According to DFT-r2SCAN, CrNaO4Rb in I-4 has a calculated density of 2.87 g/cm3, a formation energy with respect to competing phases of 58 meV per atom and a cohesion energy of 4.44 eV/atom.

At the DFT-r2SCAN level, LiRaSF in P4/nmm shows a magnetization M of 0.00 μB/atom.

According to r2SCAN+rVV10, Au2CsCuS2 in Cmcm has a cell volume per atom of 26.4 A^3/atom.

According to HSE06 with spin-orbit coupling, CuLi2N in P-3m1 has a HSE06+SOC band gap indirectness (E_dir − Eg) of 0.55 eV.